Task: estimate the DFT-r2SCAN result for diffusion of Cl along the (112̄2)[11̄00] symmetric tilt GB in hcp Ru (remark: this method missed its lab check).
Answer: segregation energy relative to the most stable site in bulk Ru (negative = favourable) -0.90 eV